r2SCAN meta-GGA gives Au7Ni2In2 [C2/m] (on the lattice of Au7Ag2In2) a magnetization M of 0.1 Bohr magnetons per atom. PBEsol0 gives Pb2Zn2SeTe3 [P-4m2] a strong optical absorption onset E_onset at 10 μm⁻¹ of 2.358 eV, a reflectivity at 589 nm of 31.23 %, a real refractive index (589 nm) of 3.526, an extinction coefficient at 589 nm of 0.161, a real refractive index (193 nm) of 1.510 and an extinction coefficient at 193 nm of 1.942.